Relaxed structures from a DFT study of Cr on Si's site at the 90° Shockley partial in Si (Fd-3m)

They can include metastable forms and reference structures, such as a clean host or a free molecule. Learned potentials proposed many of the starting structures, and made any amorphous part.

The defect in the dipole's cell (CrSi575, net moment 2 μB), relaxed in r2SCAN:
576
Lattice="18.8433 -18.9121 -0.0004 21.0148 18.9121 -0.0003 0 0 15.3992" pbc="T T T"
Si 16.462 -12.982 0.039
Si 23.083 -12.99 0.046
Si 18.676 -12.196 0.037
Si 25.256 -12.155 0.042
Si 11.933 -9.84 0.027
Si 18.642 -9.836 -0.001
Si 7.472 -6.653 0.048
Si 9.703 -5.784 0.045
Si 30.745 3.394 0.039
Si 30.728 5.807 0.031
Si 32.957 6.675 0.039
Si 26.261 9.042 0.01
Si 21.786 9.85 0.001
Si 28.494 9.86 0.029
Si 15.163 12.175 0.03
Si 21.75 12.211 0.035
Si 17.339 13.001 0.032
Si 23.966 12.998 0.046
Si 21.005 -16.15 0.095
Si 16.564 -15.341 0.074
Si 9.693 -3.368 0.067
Si 31.843 -2.943 0.065
Si 5.062 -2.747 0.104
Si 35.37 2.769 0.078
Si 8.647 2.898 0.13
Si 4.339 3.569 0.1
Si 17.24 15.352 0.079
Si 23.866 15.358 0.085
Si 19.417 16.162 0.084
Si 37.964 -0.389 0.151
Si 2.473 0.403 0.181
Si 35.72 0.413 0.184
Si 31.579 -0.645 0.32
Si 4.732 -0.392 0.255
Si 9.087 0.619 0.533
Si 29.436 -0.555 1.251
Si 11.358 0.63 1.427
Si 15.753 -0.392 1.698
Si 26.447 -3.552 1.834
Si 13.15 -3.469 1.827
Si 19.911 -3.537 1.843
Si 15.451 -2.737 1.826
Si 22.153 -2.736 1.846
Si 22.51 -0.396 1.817
Si 18.019 0.396 1.767
Si 24.829 0.366 1.829
Si 18.295 2.746 1.825
Si 11.776 2.911 1.788
Si 20.533 3.547 1.842
Si 13.991 3.6 1.808
Si 14.052 5.939 1.848
Si 15.298 -9.83 1.926
Si 21.95 -9.839 1.923
Si 28.518 -9.795 1.874
Si 17.529 -9.049 1.919
Si 24.147 -9.029 1.916
Si 30.724 -6.763 1.875
Si 17.563 -6.686 1.881
Si 24.172 -6.681 1.881
Si 19.797 -5.897 1.878
Si 26.379 -5.899 1.86
Si 13.085 -5.849 1.88
Si 28.642 -2.762 1.872
Si 25.025 2.722 1.863
Si 27.332 3.416 1.887
Si 27.364 5.82 1.904
Si 20.637 5.907 1.875
Si 16.258 6.707 1.87
Si 22.872 6.693 1.887
Si 9.685 6.8 1.866
Si 16.278 9.052 1.907
Si 22.901 9.058 1.92
Si 11.896 9.827 1.873
Si 25.132 9.842 1.932
Si 18.475 9.855 1.916
Si 17.692 -16.139 2.011
Si 19.89 -15.348 2.012
Si 13.101 -13.004 1.968
Si 19.787 -12.991 1.969
Si 15.325 -12.2 1.958
Si 21.985 -12.195 1.965
Si 10.816 -9.02 1.953
Si 10.827 -6.616 1.957
Si 32.908 -5.97 1.963
Si 6.316 -5.885 1.979
Si 32.844 -3.64 2.033
Si 6.241 -3.513 2.017
Si 34.982 -2.757 2.01
Si 8.463 -2.647 2.029
Si 31.975 2.679 1.987
Si 5.437 2.769 2.035
Si 34.191 3.537 1.989
Si 7.567 3.66 2.042
Si 7.507 5.992 1.972
Si 29.606 6.633 1.95
Si 29.611 9.037 1.951
Si 18.436 12.21 1.954
Si 25.105 12.215 1.965
Si 20.634 13.004 1.964
Si 20.528 15.361 2.006
Si 22.726 16.153 2.017
Si 1.401 -0.399 2.101
Si 34.68 -0.401 2.132
Si 39.005 0.411 2.09
Si 32.431 0.344 2.239
Si 5.801 0.422 2.205
Si 8.082 -0.31 2.392
Cr 28.442 0.071 3.293
Si 12.378 -0.302 3.422
Si 14.674 0.409 3.597
Si 12.025 -2.643 3.743
Si 19.098 -0.399 3.696
Si 21.36 0.404 3.706
Si 15.001 2.753 3.724
Si 10.774 3.76 3.739
Si 18.635 -9.843 3.849
Si 25.222 -9.827 3.845
Si 20.85 -9.053 3.843
Si 14.173 -9.039 3.847
Si 27.417 -9.05 3.8
Si 14.2 -6.66 3.809
Si 20.88 -6.696 3.807
Si 27.412 -6.73 3.788
Si 29.62 -6.03 3.789
Si 16.455 -5.896 3.8
Si 23.094 -5.899 3.804
Si 29.617 -3.719 3.779
Si 16.555 -3.534 3.757
Si 23.198 -3.548 3.777
Si 25.414 -2.76 3.768
Si 18.818 -2.748 3.76
Si 25.965 -0.463 3.78
Si 28.497 2.517 3.793
Si 21.625 2.756 3.762
Si 17.225 3.541 3.751
Si 23.891 3.535 3.77
Si 17.326 5.898 3.789
Si 23.982 5.9 3.806
Si 10.779 6.065 3.778
Si 12.996 6.746 3.776
Si 19.542 6.699 3.801
Si 26.238 6.663 3.814
Si 26.261 9.048 3.849
Si 12.997 9.068 3.795
Si 19.571 9.058 3.836
Si 15.194 9.841 3.836
Si 21.786 9.849 3.847
Si 21.004 -16.152 3.945
Si 16.548 -15.348 3.928
Si 16.453 -12.988 3.891
Si 23.081 -12.993 3.896
Si 18.668 -12.203 3.888
Si 25.254 -12.16 3.891
Si 11.936 -9.836 3.876
Si 7.474 -6.654 3.898
Si 9.705 -5.785 3.895
Si 9.695 -3.369 3.917
Si 31.703 -2.774 3.907
Si 35.349 2.762 3.934
Si 30.743 3.417 3.884
Si 4.338 3.567 3.95
Si 30.738 5.818 3.878
Si 32.961 6.682 3.887
Si 28.496 9.858 3.877
Si 15.158 12.176 3.878
Si 21.751 12.21 3.883
Si 17.333 13.006 3.883
Si 23.966 12.997 3.893
Si 17.231 15.359 3.928
Si 23.866 15.358 3.934
Si 19.409 16.163 3.937
Si 5.063 -2.748 3.954
Si 31.013 -0.485 3.98
Si 37.931 -0.392 4.024
Si 2.474 0.402 4.033
Si 8.648 2.898 3.98
Si 4.733 -0.392 4.105
Si 35.669 0.404 4.071
Si 9.092 0.619 4.383
Si 11.363 0.63 5.276
Si 28.518 -0.629 5.45
Si 15.751 -0.392 5.547
Si 22.416 -0.391 5.633
Si 18.017 0.396 5.613
Si 24.677 0.383 5.579
Si 11.778 2.912 5.637
Si 27.302 3.454 5.648
Si 28.517 -9.797 5.722
Si 30.723 -6.78 5.713
Si 17.556 -6.692 5.731
Si 24.143 -6.716 5.736
Si 26.349 -5.968 5.723
Si 19.789 -5.903 5.727
Si 13.085 -5.85 5.73
Si 26.386 -3.642 5.698
Si 13.15 -3.469 5.676
Si 19.896 -3.543 5.692
Si 28.597 -2.947 5.718
Si 15.451 -2.737 5.675
Si 22.131 -2.74 5.69
Si 18.293 2.745 5.672
Si 24.995 2.731 5.686
Si 20.531 3.547 5.686
Si 13.993 3.6 5.657
Si 27.349 5.843 5.729
Si 14.053 5.939 5.696
Si 20.636 5.907 5.721
Si 16.259 6.706 5.718
Si 22.87 6.695 5.731
Si 9.685 6.799 5.715
Si 11.898 9.815 5.719
Si 13.083 -13.018 5.819
Si 19.781 -12.998 5.818
Si 15.312 -12.211 5.81
Si 21.978 -12.206 5.815
Si 21.938 -9.854 5.774
Si 15.291 -9.839 5.777
Si 17.523 -9.056 5.769
Si 24.133 -9.055 5.768
Si 10.815 -9.021 5.803
Si 10.827 -6.617 5.808
Si 6.317 -5.886 5.827
Si 32.886 -5.935 5.782
Si 32.803 -3.587 5.819
Si 34.952 -2.748 5.846
Si 31.93 2.67 5.835
Si 34.162 3.519 5.847
Si 7.507 5.991 5.822
Si 29.601 6.629 5.795
Si 29.611 9.035 5.803
Si 16.278 9.051 5.753
Si 22.9 9.06 5.767
Si 25.132 9.843 5.776
Si 18.475 9.856 5.764
Si 18.434 12.211 5.801
Si 25.106 12.216 5.812
Si 20.634 13.002 5.812
Si 17.688 -16.143 5.859
Si 19.886 -15.352 5.861
Si 6.243 -3.513 5.865
Si 8.465 -2.647 5.877
Si 34.459 -0.42 5.94
Si 39.005 0.409 5.937
Si 5.438 2.768 5.885
Si 7.567 3.659 5.892
Si 20.527 15.358 5.852
Si 22.725 16.151 5.865
Si 1.402 -0.401 5.95
Si 32.083 0.289 5.993
Si 5.805 0.421 6.053
Si 8.086 -0.31 6.241
Si 12.38 -0.301 7.272
Si 14.675 0.41 7.449
Si 25.627 -0.409 7.545
Si 27.869 0.359 7.461
Si 27.417 -6.749 7.648
Si 29.635 -6.071 7.639
Si 29.641 -3.77 7.643
Si 16.55 -3.537 7.608
Si 23.178 -3.545 7.625
Si 25.394 -2.763 7.612
Si 18.812 -2.75 7.613
Si 12.026 -2.642 7.593
Si 19.084 -0.398 7.551
Si 21.338 0.408 7.561
Si 28.367 2.686 7.616
Si 15.001 2.754 7.575
Si 21.616 2.759 7.61
Si 17.225 3.539 7.6
Si 23.881 3.541 7.61
Si 10.776 3.759 7.588
Si 17.327 5.895 7.637
Si 10.78 6.065 7.628
Si 12.999 6.744 7.627
Si 19.542 6.698 7.65
Si 12.998 9.065 7.645
Si 16.449 -12.993 7.739
Si 23.08 -12.996 7.746
Si 18.665 -12.207 7.737
Si 25.253 -12.165 7.742
Si 11.927 -9.847 7.727
Si 18.632 -9.847 7.699
Si 25.221 -9.833 7.698
Si 20.846 -9.056 7.694
Si 27.419 -9.065 7.656
Si 14.166 -9.047 7.697
Si 7.474 -6.653 7.747
Si 14.196 -6.665 7.659
Si 20.872 -6.698 7.659
Si 16.45 -5.9 7.651
Si 23.084 -5.9 7.656
Si 9.705 -5.784 7.745
Si 30.716 3.38 7.745
Si 30.711 5.798 7.735
Si 23.977 5.906 7.652
Si 26.232 6.671 7.656
Si 32.944 6.665 7.74
Si 19.571 9.057 7.683
Si 26.257 9.054 7.697
Si 21.787 9.848 7.695
Si 15.19 9.853 7.673
Si 28.494 9.86 7.726
Si 15.148 12.194 7.702
Si 21.752 12.209 7.73
Si 17.328 13.01 7.725
Si 23.967 12.996 7.741
Si 21.004 -16.154 7.793
Si 16.543 -15.354 7.774
Si 9.695 -3.368 7.767
Si 31.757 -2.87 7.794
Si 5.065 -2.749 7.802
Si 37.878 -0.396 7.832
Si 35.342 2.757 7.775
Si 8.65 2.897 7.83
Si 4.338 3.564 7.799
Si 17.22 15.363 7.764
Si 23.868 15.356 7.781
Si 19.4 16.163 7.775
Si 2.481 0.401 7.877
Si 35.583 0.389 7.852
Si 4.738 -0.393 7.953
Si 31.258 -0.592 8.117
Si 9.094 0.619 8.234
Si 11.365 0.63 9.128
Si 29.047 -0.637 9.162
Si 15.75 -0.392 9.402
Si 26.416 -3.601 9.536
Si 13.149 -3.469 9.527
Si 19.891 -3.543 9.546
Si 28.626 -2.912 9.528
Si 15.45 -2.737 9.527
Si 22.124 -2.739 9.547
Si 22.375 -0.388 9.503
Si 18.013 0.397 9.472
Si 24.615 0.415 9.487
Si 18.291 2.747 9.525
Si 24.963 2.758 9.546
Si 11.779 2.913 9.488
Si 20.528 3.549 9.539
Si 27.26 3.508 9.548
Si 13.994 3.601 9.51
Si 14.053 5.942 9.55
Si 15.292 -9.836 9.626
Si 21.942 -9.849 9.623
Si 28.52 -9.805 9.577
Si 17.523 -9.054 9.619
Si 24.138 -9.045 9.617
Si 30.735 -6.792 9.573
Si 17.554 -6.691 9.582
Si 24.155 -6.703 9.583
Si 32.91 -5.977 9.646
Si 19.786 -5.902 9.579
Si 26.361 -5.937 9.564
Si 13.084 -5.85 9.58
Si 20.634 5.909 9.573
Si 27.333 5.881 9.591
Si 16.26 6.707 9.563
Si 22.868 6.697 9.582
Si 9.687 6.793 9.568
Si 16.278 9.052 9.592
Si 22.899 9.061 9.617
Si 11.902 9.805 9.574
Si 25.13 9.846 9.627
Si 18.476 9.854 9.611
Si 18.434 12.21 9.643
Si 17.688 -16.143 9.703
Si 19.886 -15.352 9.708
Si 13.089 -13.012 9.668
Si 19.782 -12.996 9.667
Si 15.316 -12.207 9.659
Si 21.98 -12.203 9.664
Si 10.814 -9.02 9.654
Si 10.826 -6.615 9.658
Si 6.316 -5.885 9.677
Si 32.85 -3.644 9.699
Si 6.242 -3.513 9.715
Si 34.98 -2.756 9.707
Si 8.464 -2.647 9.727
Si 38.987 0.405 9.749
Si 31.953 2.669 9.695
Si 5.438 2.767 9.734
Si 34.177 3.528 9.693
Si 7.567 3.657 9.742
Si 7.508 5.988 9.673
Si 29.595 6.636 9.651
Si 29.609 9.04 9.654
Si 25.104 12.217 9.662
Si 20.634 13.002 9.657
Si 20.526 15.359 9.692
Si 22.725 16.149 9.708
Si 1.39 -0.403 9.778
Si 34.594 -0.41 9.843
Si 5.805 0.42 9.902
Si 32.308 0.321 9.977
Si 8.086 -0.31 10.091
Si 12.381 -0.301 11.126
Si 28.047 0.328 11.137
Si 25.758 -0.397 11.342
Si 14.678 0.41 11.305
Si 12.026 -2.642 11.444
Si 19.08 -0.397 11.414
Si 21.331 0.412 11.437
Si 28.402 2.669 11.447
Si 15.003 2.754 11.427
Si 10.775 3.758 11.44
Si 18.638 -9.839 11.549
Si 25.223 -9.828 11.546
Si 27.42 -9.054 11.503
Si 14.169 -9.043 11.547
Si 20.853 -9.048 11.543
Si 14.197 -6.663 11.51
Si 20.882 -6.69 11.507
Si 27.421 -6.734 11.491
Si 29.639 -6.053 11.487
Si 16.451 -5.898 11.502
Si 23.097 -5.888 11.502
Si 29.65 -3.75 11.467
Si 16.55 -3.536 11.461
Si 23.2 -3.531 11.471
Si 18.811 -2.749 11.467
Si 25.422 -2.74 11.452
Si 21.61 2.763 11.468
Si 17.227 3.543 11.454
Si 23.87 3.552 11.478
Si 17.326 5.901 11.488
Si 23.971 5.915 11.51
Si 10.781 6.062 11.481
Si 12.997 6.748 11.482
Si 19.544 6.697 11.504
Si 26.222 6.689 11.52
Si 12.997 9.07 11.506
Si 19.57 9.057 11.535
Si 15.2 9.828 11.525
Si 21.787 9.846 11.548
Si 21.004 -16.153 11.64
Si 16.558 -15.344 11.623
Si 16.458 -12.984 11.588
Si 23.081 -12.994 11.595
Si 18.673 -12.199 11.586
Si 25.254 -12.162 11.591
Si 11.93 -9.842 11.577
Si 7.473 -6.651 11.598
Si 9.704 -5.783 11.595
Si 9.695 -3.367 11.617
Si 31.782 -2.893 11.642
Si 35.362 2.766 11.626
Si 30.733 3.393 11.591
Si 4.337 3.566 11.647
Si 30.72 5.807 11.584
Si 32.952 6.672 11.589
Si 26.253 9.066 11.553
Si 28.494 9.864 11.579
Si 15.172 12.157 11.557
Si 21.749 12.208 11.581
Si 17.342 12.999 11.577
Si 23.966 12.994 11.593
Si 17.248 15.351 11.617
Si 23.864 15.356 11.631
Si 19.422 16.161 11.627
Si 5.061 -2.749 11.65
Si 37.956 -0.392 11.694
Si 2.467 0.4 11.715
Si 35.71 0.411 11.722
Si 8.648 2.897 11.68
Si 4.728 -0.393 11.796
Si 31.333 -0.61 11.983
Si 9.09 0.619 12.084
Si 29.09 -0.605 12.968
Si 11.361 0.629 12.978
Si 15.755 -0.392 13.259
Si 22.445 -0.385 13.343
Si 18.023 0.397 13.337
Si 24.718 0.405 13.31
Si 11.778 2.911 13.339
Si 28.519 -9.796 13.426
Si 30.727 -6.76 13.434
Si 17.561 -6.686 13.431
Si 24.166 -6.691 13.43
Si 19.795 -5.896 13.428
Si 26.372 -5.92 13.41
Si 13.085 -5.849 13.43
Si 26.444 -3.581 13.378
Si 13.15 -3.468 13.378
Si 19.905 -3.537 13.394
Si 28.657 -2.877 13.365
Si 15.451 -2.736 13.38
Si 22.143 -2.732 13.393
Si 18.294 2.748 13.38
Si 24.988 2.753 13.392
Si 20.533 3.547 13.402
Si 27.283 3.495 13.383
Si 13.993 3.6 13.359
Si 14.053 5.94 13.4
Si 20.636 5.907 13.429
Si 27.343 5.872 13.433
Si 16.26 6.707 13.419
Si 22.871 6.692 13.446
Si 9.686 6.8 13.417
Si 11.896 9.829 13.431
Si 13.1 -13.003 13.517
Si 19.788 -12.991 13.517
Si 15.325 -12.2 13.508
Si 21.985 -12.197 13.514
Si 15.298 -9.83 13.476
Si 21.948 -9.842 13.473
Si 10.815 -9.018 13.503
Si 17.529 -9.049 13.469
Si 24.144 -9.035 13.466
Si 10.827 -6.614 13.508
Si 32.926 -6.007 13.488
Si 6.314 -5.884 13.528
Si 32.889 -3.687 13.527
Si 35.003 -2.763 13.549
Si 31.975 2.683 13.54
Si 34.194 3.539 13.542
Si 7.507 5.992 13.523
Si 29.601 6.638 13.5
Si 29.611 9.041 13.503
Si 16.279 9.052 13.455
Si 22.899 9.058 13.474
Si 25.131 9.841 13.488
Si 18.477 9.853 13.465
Si 18.438 12.207 13.5
Si 25.103 12.215 13.517
Si 20.637 13.001 13.512
Si 17.698 -16.138 13.555
Si 19.894 -15.347 13.559
Si 6.239 -3.512 13.565
Si 8.462 -2.647 13.577
Si 1.412 -0.4 13.64
Si 39.024 0.413 13.619
Si 5.435 2.768 13.584
Si 7.565 3.66 13.592
Si 20.531 15.357 13.551
Si 22.728 16.151 13.564
Si 34.679 -0.407 13.666
Si 32.43 0.348 13.767
Si 5.795 0.42 13.75
Si 8.079 -0.31 13.939
Si 12.376 -0.302 14.974
Si 28.105 0.347 14.969
Si 25.818 -0.396 15.214
Si 14.67 0.409 15.151
Si 27.427 -6.718 15.34
Si 29.654 -3.666 15.343
Si 16.558 -3.533 15.309
Si 23.214 -3.525 15.319
Si 18.823 -2.747 15.316
Si 25.439 -2.733 15.295
Si 12.024 -2.643 15.294
Si 19.123 -0.399 15.266
Si 21.4 0.4 15.292
Si 28.416 2.681 15.296
Si 15 2.753 15.276
Si 21.634 2.753 15.322
Si 17.223 3.543 15.305
Si 23.901 3.524 15.341
Si 10.773 3.759 15.288
Si 17.325 5.899 15.341
Si 10.78 6.064 15.329
Si 12.996 6.748 15.329
Si 25.228 -9.82 15.395
Si 14.172 -9.041 15.397
Si 20.856 -9.044 15.393
Si 27.424 -9.04 15.352
Si 14.2 -6.66 15.359
Si 20.889 -6.685 15.356
Si 29.631 -5.993 15.352
Si 16.455 -5.896 15.351
Si 23.104 -5.881 15.351
Si 23.986 5.893 15.366
Si 19.541 6.7 15.355
Si 26.242 6.652 15.382
Si 12.997 9.071 15.351
Si 19.57 9.058 15.388
Si 15.196 9.841 15.386
